Formula  Space group  Theory  Average nearest-neighbor distance at the 6-coordinate S site [angstrom]
SrCa₅S₆  C2/m, No. 12  r²SCAN  2.879
YSc₂In₃S₆  C2/m, No. 12  r²SCAN  2.909